Computed values

1. clean Si(001)-2x1, As top layer, neutral N atom on Si's site, slab model with a 2.36 nm² lateral cell: r²SCAN+rVV10 (remark: includes a rearrangement of the surface; the dopant has lost some of that site's bonds) ⟨d(N–host)⟩, layer 3, between dimer rows 1.84 Å